Calculations on Zr-doped MgZnO<sub>2</sub> (Pmc2₁), 12.5% Zr_Zn, 2.6×10²¹ cm⁻³ (non-SOC calculation, ordered alloy host at its undoped r2SCAN lattice constants, periodic neutral impurity array) with r2SCAN meta-GGA (remark: not checked against measurements; the host is distorted throughout the cell; the valence band edge is ill-defined) yield an average energy above the valence band maximum of the Zr d level in the conduction band of 5.80 eV, a minimum energy E<sub>min</sub> of the Zr d-derived band in the CB (vs. VBM) of 4.57 eV, an upper edge of the zirconium d resonance in the conduction band with respect to the valence-band maximum of 9.03 eV, a proportion of states occupied in the conduction-band Zr d level of 0.0 % and a percentage zirconium character of the resonant Zr d level in the conduction band of 53 %. Calculations on substitutionally Zr-doped Zn<sub>2</sub>SnO<sub>4</sub> (P<sub>4122</sub>) (25% of Sn sites, 3.1×10²¹ cm⁻³) (neutral dopants on a regular lattice, r2SCAN cell of the dopant-free crystal, SOC off) with LAK on r²SCAN geometries (remark: not checked against measurements) yield an average energy above the valence band maximum of the Zr d level in the conduction band of 5.33 eV, a minimum energy E<sub>min</sub> of the Zr d-derived band in the CB (vs. VBM) of 4.60 eV, an upper edge of the zirconium d resonance in the conduction band with respect to the valence-band maximum of 5.87 eV, a proportion of states occupied in the conduction-band Zr d level of 0.0 % and a percentage zirconium character of the resonant Zr d level in the conduction band of 67 %.